Simulation summary

rev-vdW-DF2 gives the band of the bend of SiH bonded to Ge and two Si (2 modes per cell) at the reacting site after the step Cl* + H* → HCl(g) (at two bonded surface atoms (Ge-Cl and Ge-H)) on otherwise H-terminated Si(110) (1.3 nm² supercell) (remark: the product may have lower forms) an ω_harm (intensity-weighted mean) of 590 cm⁻¹.

rev-vdW-DF2 gives the band of the wag of CH2 bonded to two C (one mode per cell) at the reacting site after the step O-H* + Si(nPr)(OMe)3 → O-Si(nPr)(OMe)2* + MeOH on low-cristobalite SiO2(101) (single-silanol coverage: 4.9 nm⁻²) (1.6 nm² supercell) (remark: such values missed their lab check in r2SCAN+rVV10; the product may have lower forms) a wave number (harmonic) of 1323 cm⁻¹.